DFT results

Within DFT-r2SCAN, orthorhombic Y5Sn2Si2 in Cmce is found to have an elastic constant C11 of 148 GPa, an elastic constant C12 of 30.7 GPa, an elastic constant C13 of 30.2 GPa, an elastic constant C22 of 119 GPa, an elastic constant C23 of 33.3 GPa and an elastic constant C33 of 120 GPa. orthorhombic SrPdAs2 in Cmcm was studied in DFT-r2SCAN, where its elastic constant C44 equals 22.0 GPa, its elastic constant C55 equals 17.7 GPa and its elastic constant C66 equals 37.5 GPa. Within DFT-r2SCAN, monoclinic CaAg2RuF8 in P2/m is found to have an elastic constant C46 of 0.1 GPa. FeVF6 in R-3 was studied in r²SCAN+U, where its elastic constant C15 equals 0.2 GPa. Within r²SCAN+U, Mg3FeAl12Si4O24(BO3)4 in Pm is found to have an elastic constant C11 of 351 GPa, an elastic constant C12 of 131 GPa, an elastic constant C13 of 79.0 GPa, an elastic constant C22 of 294 GPa, an elastic constant C23 of 55.5 GPa and an elastic constant C33 of 250 GPa. Within DFT-r2SCAN, tetragonal MoRhPdPt in P4mm is found to have an elastic constant C11 of 449 GPa, an elastic constant C12 of 118 GPa, an elastic constant C13 of 171 GPa, an elastic constant C33 of 364 GPa, an elastic constant C44 of 115 GPa and an elastic constant C66 of 65.8 GPa. triclinic C18H21O6P in P1 was studied in r²SCAN+rVV10, where its elastic constant C45 equals 0.6 GPa, its elastic constant C46 equals -1.5 GPa and its elastic constant C56 equals -0.4 GPa. Within DFT-r2SCAN, triclinic Ta3S5 in P1 is found to have an elastic constant C24 of 16.8 GPa, an elastic constant C25 of -1.0 GPa, an elastic constant C26 of -3.1 GPa, an elastic constant C34 of 26.2 GPa, an elastic constant C35 of 4.2 GPa and an elastic constant C36 of -2.8 GPa. Within r²SCAN+rVV10, triclinic K4PdP2S8 in P-1 is found to have an elastic constant C24 of -1.4 GPa, an elastic constant C25 of 1.4 GPa, an elastic constant C26 of -1.4 GPa, an elastic constant C34 of -6.0 GPa, an elastic constant C35 of 4.4 GPa and an elastic constant C36 of 1.4 GPa. Within r²SCAN+rVV10, K2TlPaSe4 in P2/m is found to have an elastic constant C11 of 45.8 GPa, an elastic constant C12 of 14.9 GPa, an elastic constant C13 of 17.9 GPa, an elastic constant C22 of 65.9 GPa, an elastic constant C23 of 23.1 GPa and an elastic constant C33 of 54.2 GPa. Within DFT-r2SCAN, B2 LaMg is found to have an elastic constant C11 of 45.8 GPa, an elastic constant C12 of 28.6 GPa and an elastic constant C44 of 37.2 GPa. tetragonal Fe3Rh in P4/mmm was studied in DFT-r2SCAN, where its elastic constant C11 equals 298 GPa, its elastic constant C12 equals 157 GPa, its elastic constant C13 equals 153 GPa, its elastic constant C33 equals 291 GPa, its elastic constant C44 equals 108 GPa and its elastic constant C66 equals 118 GPa.